monoclinic Mo3 S6 Se2 V1 in Pm was studied in PBE+D3(BJ), where its formation energy from the elements equals -0.92 eV atom⁻¹.
trigonal ordered AsTeCl<sub>0.5</sub>I<sub>0.5</sub> in P3m1 was studied in PBE+D3(BJ), where its formation energy from the elements equals -0.32 eV atom⁻¹.
Within r²SCAN, cubic Ce2 O6 Zn1 Zr1 in Fm-3m (remark: doubtful: it includes the strain energy of another functional's geometry) is found to have a formation energy from the elements of -3.02 eV atom⁻¹.
trigonal Pt1 Te4 V1 in P-3m1 was studied in PET-OMat-S (machine-learned potential), where its formation energy from the elements equals -0.34 eV atom⁻¹.
rutile titanium(IV) oxide was studied in LAK (remark: doubtful: it includes the strain energy of another functional's geometry), where its formation energy from the elements equals -3.42 eV atom⁻¹. As measured, TiO2 (P42/mnm) has a formation enthalpy of -225.7 kcal/mol (rutile).
GaSn2 in Fm-3m was studied in MACE-MPA-0 (machine-learned potential), where its formation energy from the elements equals 0.08 eV atom⁻¹.
Within rVV10, rhombohedral In1 Sc1 Se1 Te2 in R3m is found to have a formation energy from the elements of -0.76 eV atom⁻¹.
Within rev-vdW-DF2, trigonal C2 Ge2 Pb1 Si3 in P3m1 is found to have a formation energy from the elements of 0.21 eV atom⁻¹.